First-principles data

Experiment gives AlN (F-43m) a band gap of 5.34 eV (zincblende). AlN [F$\bar{4}$3m, No. 216] was studied in GW (G0W0@HSE06), where its theoretical band gap equals 5.21 eV.
In2BiSbS6 [Pmn21] was studied in GW (G0W0@HSE06), where its theoretical band gap equals 2.55 eV.
Hg$_{4}$S$_{3}$Se$_{3}$Zn$_{2}$ [P3m1, No. 156] (-1.5% biaxial strain parallel to (0001)) was studied in revPBE0, where its theoretical band gap equals 1.06 eV.
Experimentally, As2S2Se (amorphous) has an optical gap of 1.79 eV (298 K, photon energy where absorption coefficient is about 8 cm-1, optical transmission). Within LDA, As$_{2}$S$_{2}$Se [R$\bar{3}$m, No. 166] is found to have a theoretical band gap of 0.65 eV.